{"formula": "Zr9Si15Ge2C22", "sg": "Cm", "case": "two solute atoms far from each other", "xc": "optB88-vdW", "calculated gap between filled and empty levels [eV]": 0.000}
{"formula": "PdSiS2Se", "sg": "C2/m", "case": "As substituting for Se, 1 in 6", "xc": "vdW-DF-C09", "calculated gap between filled and empty levels [eV]": 0.141}
{"formula": "MnCr2Se4", "sg": "P-1", "xc": "optPBE-vdW", "calculated gap between filled and empty levels [eV]": 0.150}
{"formula": "Ga3AlP2Sb2", "sg": "Amm2", "case": "Vac_P^{0} (next to 4 Ga), 32 atoms per supercell", "xc": "DFT-HSE06", "calculated gap between filled and empty levels [eV]": 0.000}
{"formula": "Pb3SnSSe3", "sg": "Amm2", "xc": "DFT-PBEsol", "calculated gap between filled and empty levels [eV]": 0.000}
{"formula": "Li2MgMnF6", "sg": "R3", "case": "Vac_Mg^{0}, 40 atoms per supercell", "xc": "DD-RSH-CAM", "calculated gap between filled and empty levels [eV]": 4.014, "net spin moment of the cell [μB]": 18, "largest spin moment on one atom [μB]": 4.528}
{"formula": "SrAgCrSe3", "sg": "P21/m", "case": "Br substituting for Se (next to 3 Ag and 1 Cr), 8.33% Br", "xc": "DFT-HSE06", "calculated gap between filled and empty levels [eV]": 0.925, "net spin moment of the cell [μB]": 13, "largest spin moment on one atom [μB]": 3.719}
{"formula": "CuWO3F2", "sg": "P21/m", "case": "Fe substituting for Cu, 1 in 4", "xc": "DFT-HSE06", "calculated gap between filled and empty levels [eV]": 0.438, "net spin moment of the cell [μB]": 7, "largest spin moment on one atom [μB]": 4.247}
{"formula": "beta-Ga2O3", "sg": "C2/m", "case": "Ni_Ga (6-fold site), doped with 12.5% nickel", "xc": "DFT-PBEsol", "calculated gap between filled and empty levels [eV]": 0.152}
{"formula": "Cd2GeAs4", "sg": "Pnma", "case": "Ga_As (3-fold site), 1 of 16 replaced", "xc": "DFT (LDA)", "calculated gap between filled and empty levels [eV]": 0.016}
{"formula": "ZrVAt6", "sg": "P-31m", "case": "Zr_i^{0}, 24 atoms per supercell", "xc": "HSE06+D3(BJ)", "calculated gap between filled and empty levels [eV]": 0.000, "net spin moment of the cell [μB]": 9, "largest spin moment on one atom [μB]": 2.610}
{"formula": "ordered PtS0.75Se1.25", "case": "Bi_Pt (site 4 of 4) in a sheet, doped with 8.33% bismuth", "xc": "DFT-HSE06", "calculated gap between filled and empty levels [eV]": 0.726, "net spin moment of the cell [μB]": 1, "largest spin moment on one atom [μB]": 0.149}
{"formula": "SrCaNI", "sg": "P-6m2", "case": "Vac_N^{0}, 32 atoms per supercell", "xc": "DFT-HSE06", "calculated gap between filled and empty levels [eV]": 0.000}
{"formula": "PbSnS2", "sg": "P-1", "case": "Sb_Sn, 1 of 8 replaced", "xc": "DFT-PBEsol", "calculated gap between filled and empty levels [eV]": 0.000}
{"formula": "Ag2ZnSnS3Te", "sg": "P1", "case": "Se substituting for S (site 2 of 2), 1 in 15", "xc": "rev-vdW-DF2", "calculated gap between filled and empty levels [eV]": 0.075}
{"formula": "Ag3In2GaSe6", "sg": "C2", "case": "Zn_In (site 1 of 3), 1 of 4 replaced", "xc": "DFT-HSE06", "calculated gap between filled and empty levels [eV]": 0.000}
{"formula": "GaB2P2Sb", "sg": "P3m1", "case": "Sb_B^{0} (next to 3 P and 1 Sb), 24 atoms per supercell", "xc": "DFT-HSE06", "calculated gap between filled and empty levels [eV]": 0.000}
{"formula": "In15Ga9Te12AsSe11", "sg": "P31m", "xc": "DFT (LDA)", "calculated gap between filled and empty levels [eV]": 0.000}
{"formula": "La2ZnCrO6", "sg": "R-3", "xc": "DFT-HSE06", "calculated gap between filled and empty levels [eV]": 2.507, "largest spin moment on one atom [μB]": 1.968}
{"formula": "Hg6Zn3TeS5Se3", "sg": "P1", "case": "dopants close together", "xc": "DFT-PBEsol", "calculated gap between filled and empty levels [eV]": 0.000}
{"formula": "Sr4NiO6", "sg": "R-3c", "xc": "DFT-HSE06", "calculated gap between filled and empty levels [eV]": 2.904}
{"formula": "MoSCl3", "sg": "P-1", "case": "As_S, 1 of 8 replaced", "xc": "HSE06+D3(BJ)", "calculated gap between filled and empty levels [eV]": 1.502, "net spin moment of the cell [μB]": 7, "largest spin moment on one atom [μB]": 1.082}
{"formula": "AlIn8As9", "sg": "R3m", "case": "two solute atoms far from each other", "xc": "PBEsol+D3", "calculated gap between filled and empty levels [eV]": 0.000}
{"formula": "In3Ga3As4Sb2", "sg": "Pm", "case": "Se substituting for As (site 4 of 4), 1 in 8", "xc": "DFT-PBEsol", "calculated gap between filled and empty levels [eV]": 0.000}